First-principles data

At the DFT-HSE06 level, TaPd2 [Cmcm] (remark: doubtful) shows a N(E) within ~0.4 eV of E$_F$ of 0.331 states/eV per atom. At the optB88-vdW level, In$_3$Zn$_2$AlPt$_3$Ba$_3$ [Cm] shows a N(E) within ~0.4 eV of E$_F$ of 0.583 states/eV per atom.